Simulation summary

Formula & Space group & System & Functional & Result \\
\hline
NbTaO$_{5}$ & #31 & ε$_{biax}$ = +1.5% in the (001) plane & SevenNet-0 (machine-learned potential) & elastic strain energy 4.378 meV/atom; average of the two in-plane principal stresses (tension taken as positive) 3.128 GPa \\
BiSb$_{3}$S$_{6}$ & - & 2D slab, -0.8% equibiaxial in-plane strain & LDA & elastic strain energy 1.270 meV/atom; mean normal membrane stress (tension positive) -0.774 N/m \\
Ti3HfCN3 & R3m & +2% biaxial strain in the (0001) plane & GFN1-xTB (tight binding) & elastic strain energy 10.72 meV/atom; average of the two in-plane principal stresses (tension taken as positive) 7.390 GPa \\
Ti$_{5}$CN$_{4}$ & #87 & ε$_{biax}$ = +0.8% in the (001) plane & GFN1-xTB (tight binding) & elastic strain energy 1.683 meV/atom; average of the two in-plane principal stresses (tension taken as positive) 3.057 GPa \\